Simulation summary

| Crystal | Space group | System | Theory | Remark | Result |
|---|---|---|---|---|---|
| Ge(100)-2×1 with the dangling bond of every dimer atom saturated by one Cl | - | etch step (*Ge)2(*GeCl)GeCl + HF(g) → (*Ge)2GeClF + *GeHCl (HF breaking the Ge-Ge dimer bond), in-plane cell area of 1.28 nm² | r2SCAN+rVV10 | - | ZPE(TS) − ZPE(adsorbed reactant) -0.06 eV |
| TiAl₃ | I4/mmm | D0₂₂, (001)[110] shear, other stress components relaxed | PBEsol | past the first instability in r2SCAN | true shear stress at a shear strain of 21% 15.6 GPa; true shear stress at a shear strain of 22.8% 15.9 GPa; true shear stress at a shear strain of 24.5% 15.7 GPa; true shear stress at a shear strain of 28% 14.7 GPa |
| an O vacancy near the interface of Al2SiO5 on GaN(0001) | - | 1.1 Å into the amorphous Al2SiO5 from interface 2, the N face, (000-1), of GaN against Al2SiO5, at a site bonded to 2 Al + 1 Si | TASK | one site in one model; a metastable level in HSE06; the same calculation in HSE06 missed its lab check | ε(+1/0) − E_VBM, GaN 1.30 eV |
| hydroxylated α-Al2O3(0001), with 15.3 bridging OH per nm² | - | band of the antisymmetric C-H stretch of CH2 bonded to C and Ru (2 modes per cell) at the reacting site after the step Ru(dmbd)(CO)3 → Ru(dmbd)(CO)2* + CO (dmbd = 2,3-dimethylbutadiene), 1.4 nm² cell | r2SCAN+rVV10 | such values missed their lab check in r2SCAN+rVV10; the product may have lower forms | harmonic wavenumber of the lowest mode in the band 3146 1/cm; maximum harmonic wavenumber among the band's modes 3152 1/cm |
| amorphous oxide of In and Ga in the atomic ratio 1:5 | - | O atom (neighbours Ga at 1.86 Å (which has 4 O), Ga at 1.93 Å (4 O), Ga at 1.94 Å (4 O); 2.1 Å from the defect) at an O vacancy (charge +2; the missing O was bonded to 3 Ga; nearest metals Ga at 2.0 Å, Ga at 2.2 Å, Ga at 2.3 Å, Ga at 3.2 Å and Ga at 3.9 Å), 1 eV broadening, energies calibrated against the measured ZnO peak | r2SCAN with half a core hole | such values missed their lab check; a learned potential made the glass | oxygen K-edge XAS onset (0.25 Mb cross-section threshold) 532.66 eV; E_centroid (O K-edge XAS, 528–548 eV) 539.11 eV; position of the 1st of 2 absorption peaks at the O K edge 535.5 eV; O K-edge absorption peak energy (2nd of 2 peaks) 545.7 eV |
| acetylacetone (enol) adsorbed on bare rutile GeO2(110) | - | molecularly adsorbed at 0.93 per nm² | r2SCAN+rVV10 | at best metastable, as a reacted form is lower in r2SCAN+rVV10 | Bader charge on the adsorbate (net, positive for electron loss) 0.12 e; vacuum level shift upon adsorption -1.77 eV |
| gaseous GaMe2(acac) | - | name: (acetylacetonato)dimethylgallium | G0W0@ωB97X-D3(BJ)//ωB97X-D3(BJ) | not checked against measurements | electron binding energy of occupied level 26, numbered downward from the highest with degenerate levels taken together 31.8 eV |
| MgSiO₃ in the amorphous state | - | reaction Mg-O + H2 → Mg-H + H-O of one molecule with one Mg-O bond, at one 2.01 Å bond picked for a low transition state, with the attacked Mg bonded to 4 O, and the leaving O to 1 Si and 3 Mg at angles of 88°, 91° and 122° to the bond, before the molecule comes | r2SCAN+rVV10 | a learned potential made the glass | Bader atomic charge Q of the attacked magnesium centre 1.68 e; Bader charge on the leaving O atom -1.66 e |
| TaC | Fm-3m | free-standing 0.39 nm thick (111) film, 3 atomic layers, both faces Ta-terminated, 300 K, current along [1-21] | r2SCAN | not checked against measurements | ballistic conductance normalised to width 3.22 G₀/nm; G_ballistic/A 0.646 ×10¹⁵ S/m²; per-area ballistic conductance ratio (G/A)/(G/A)_bulk 0.583; CRTA conductivity divided by the bulk value at identical τ 0.202 |
| amorphous In-Ga-Zn-O (In:Ga:Zn = 1:3:2) | - | O atom (bonded to 1 In, 1 Ga and 1 Zn; 2.74 Å from the defect) (the higher in shift of 2 such) at an O vacancy (charge +2; the missing O was bonded to 2 Ga and 1 Zn; nearest metals Ga at 2.0 Å, Zn at 2.2 Å, Ga at 2.2 Å, Ga at 2.9 Å and Ga at 2.9 Å) | r2SCAN | not checked against measurements; a learned potential made the glass; without the cell's charged background, about 0.2 eV higher per unit of positive charge; with the core hole its sign may differ | O 1s XPS binding energy shift (initial-state approximation) referenced to the mean of all O sites in the defect-free film 0.11 eV; initial-state ΔBE(O 1s) vs. the same atom without the defect 0.49 eV |
| MoCl₄ adsorbed on Mo(110) already carrying 10.7 CO adsorbates per square nanometre | - | A = 1.12 nm² | r2SCAN+rVV10//rev-vdW-DF2 | the same calculation in rev-vdW-DF2 missed its lab check on clean surfaces; it may split as it lands; a ligand has nearly left the adsorbed molecule; an adsorbed state may be short-lived; it binds differently on the clean surface | change in adsorption energy relative to the clean surface (positive = weaker binding) 4.88 eV |
| WS₂ (2H polytype, P63/mmc) containing 5.7×10²⁰ V atoms per cm³ on 3.12% of its W lattice sites | - | non-SOC calculation, bulk layered phase, ordered array of charge-neutral dopants, undoped lattice constants from r2SCAN+rVV10 | TASK on r2SCAN+rVV10 geometries | the same calculation in HSE06 missed its lab check | optical m* for p-type carriers 0.757 mₑ; ωp (unscreened) 1.02 eV |
| Rh | Fm-3m | ledge along [1-10] on the (110)-oriented surface, obtained from the unreconstructed stepped (7 7 -1) surface with single-layer steps and 13.2 Å terraces | PBEsol | - | reduction in step energy per period due to relaxation 7 meV; excess broken bonds over the flat terrace per repeat unit of the step edge (bond length ≤ 3.20 Å) 0.00; unit cell length along the step edge 2.67 angstrom; height difference between adjacent terraces 1.33 angstrom |
| Ta(CH₃O)₄(NH)* isomerization to Ta(CH₃OH)(CH₃O)₃N* on ε-TaN(10-11) (N termination) | - | - | RPBE//rev-vdW-DF2 | this method puts whole depositions too far uphill | surface reaction energy ΔE, each adsorbate in its own cell 0.15 eV |
| a 4-atom Sn cluster on Pt(111) | - | lowest flat-lying form | r2SCAN+rVV10 | the program warned about an electronic state | r_min(Sn-Sn) within the cluster 3.37 angstrom; shortest adsorbate–Pt(surface) distance 2.58 angstrom; Bader net charge on the supported cluster (positive = electron-deficient) 2.87 e; Hirshfeld-partitioned net spin moment on the supported cluster 0.0 μ_B; cluster adhesion energy referenced to the unrelaxed gas-phase cluster in its supported shape (positive means bound) 16.49 eV |
| 4H-SiC | P63mc | Si on C's site next to Ti on Si's site, 4H polytype, charge -1, spin 1/2, on the quasi-cubic site of C and the quasi-cubic site of Si, about Cs symmetry | PBEsol on HSE06 geometries | - | N↑ − N↓ summed over all C atoms 0.23 electrons; N↑ − N↓ summed over all Si atoms 0.32 electrons; N↑ − N↓ summed over all Ti atoms 0.44 electrons |
| WF₆ on hydroxylated monoclinic ZrO₂(001) with 7.5 bridging OH per nm² | - | molecularly adsorbed at 0.93 per nm² | RPBE-D3//r2SCAN+rVV10 | not checked against measurements; at best metastable, as a reacted form is lower in r2SCAN+rVV10 | adsorption energy, negative when adsorption is favourable -0.65 eV |
| amorphous Ga-Zn oxide (Ga:Zn = 1:5) | - | nearest metal to an H on metal at an O vacancy holding one H (charge +1) | r2SCAN | such values missed their lab check; a learned potential made the glass; some sites include a lasting rearrangement of the glass | magnitude of the ⁶⁷Zn quadrupole coupling constant C_Q, averaged over 12 sites where the metal is Zn 18.7 MHz; smallest absolute ⁶⁷Zn quadrupole coupling constant C_Q among 12 sites occupied by Zn 3.9 MHz; largest absolute ⁶⁷Zn NQCC (C_Q) of 12 sites with Zn in that position 32.1 MHz; ⁶⁷Zn NQCC (C_Q) magnitude scatter (1σ, N = 12 Zn sites) 7.3 MHz; mean abs(C_Q) of ⁷¹Ga for 10 sites with Ga as that atom 13.0 MHz; minimum magnitude of C_Q(⁷¹Ga) over 10 such Ga sites 7.2 MHz |
| Nb₂O₅ in the amorphous state | - | one H2O molecule, at one cell's bottleneck, in a ring of 8 Nb and 8 O atoms, centred 2.13 Å from the nearest atom of the undisturbed glass, closest contact H to O 1.68 Å, at the transition state | r2SCAN+rVV10 | a learned potential made the glass; for the intact gas, which may also react with the glass; the energy may include a settling of the glass; a lower path may be missing | 7th highest harmonic frequency of the guest (host atoms fixed) 290 1/cm; 8th highest harmonic frequency of the guest (host atoms fixed) 250 1/cm |
| reactant complex of the gas-phase protolysis Rh(acac)(cod) + H2O2 → Rh(OOH)(cod) + Hacac | - | singlet; Hacac: acetylacetone (enol), acac: acetylacetonate, cod: 1,5-cyclooctadiene | ωB97M-V//ωB97X-D3(BJ) | not checked against measurements | enthalpy relative to the separated reactants at 298 K -31.3 kJ/mol |
| HfZrO₄ | Pc | tantalum–lanthanum complex (TaHf–LaZr), spin-1/2 center of approximate C1 symmetry in the +1 charge state, polar o-phase, Hf and Zr ordered on alternate (001) planes | r2SCAN on HSE06 geometries | a lower, rearranged state exists | N↑ − N↓ summed over all Hf atoms -0.01 electrons; N↑ − N↓ summed over all La atoms 0.03 electrons; N↑ − N↓ summed over all O atoms 0.99 electrons; N↑ − N↓ summed over all Ta atoms 0.00 electrons; N↑ − N↓ summed over all Zr atoms -0.02 electrons |
| h-BN | - | vacancy–silicon complex (VB–SiB), at the measured lattice, charge -1, spin 1/2, about C1 symmetry, nucleus: N with 3 B at 1.44 to 1.47 Å, 2.44 Å from the atom with the most spin | r2SCAN on HSE06 geometries | in a test radical the isotropic part was over 25% off the all-electron value | isotropic ¹⁴N hfcc 11.8 MHz; axial part b of the ¹⁴N hyperfine interaction (A∥ = a_iso + 2b) 1.95 MHz |
| abstraction reaction Ga(C₂H₅)₃ + CF₃ → Ga(C₂H₄)(C₂H₅)₂ + CHF₃ in the gas phase | - | - | ωB97M-V//ωB97X-D3(BJ) | - | Eckart tunnelling factor κ at 100 °C for the highest TS 3.3; Eckart tunnelling factor κ at 200 °C for the highest TS 2.1; Eckart tunnelling factor κ at 300 °C for the highest TS 1.7; Eckart tunnelling factor κ at 400 °C for the highest TS 1.5 |
| amorphous In-Ga-Zn-O (In:Ga:Zn = 2:3:1) | - | In atom (bonded to 4 O and 1 H; to 6 O without the defect; 1.99 Å from the defect) at an O vacancy holding two H (charge 0; as two H on metals; the missing O was bonded to 2 In and 1 Ga; nearest metals Ga at 1.8 Å, In at 2.1 Å, In at 2.5 Å, Ga at 3.0 Å and Zn at 3.0 Å) | r2SCAN | not checked against measurements; a learned potential made the glass; with the core hole its sign may differ | In 1s XPS binding energy shift (initial-state approximation) referenced to the mean of all In sites in the defect-free film 0.14 eV; initial-state ΔBE(In 1s) vs. the same atom without the defect 0.32 eV |